r²SCAN ΔSCF on r²SCAN+rVV10 geometries gives a C atom (in C5H7CuO2; bonded to O and 2 C; one of 2 alike) of the adsorbed product of the step O-H* + Cu(acac)2 → O-Cu(acac)* + Hacac on α-cristobalite SiO2(101) surface with 4.9 single silanol groups per nm² (coverage 0.61 per nm²) (remark: not checked against measurements; the product may have lower forms) a ΔBE(C 1s) vs. gas-phase CH4 (reference C bonded to 4 H) of 2.08 eV, a ΔBE_initial(C 1s) vs. C bonded to 4 H in CH4(g) of 4.19 eV and a core-hole screening part of the C 1s CLS relative to C coordinated to 4 H in an isolated CH4 molecule of -2.11 eV.
DD-PBE0 on HSE06 geometries predicts that Ti on Hf's site next to interstitial Li in monoclinic HfO2 (space group P21/c) (charge 0, spin 1/2, about C1 symmetry, nucleus: Ti with 7 O at 2.02 to 2.41 Å and 1 Li at 2.31 Å, part of the defect and with the most spin) (remark: transition-metal guests' couplings missed their lab check; the orbital term is left out, and may be large) has an axial component of the ⁴⁷Ti hyperfine tensor, (A∥ − a_iso)/2 of -16.2 MHz.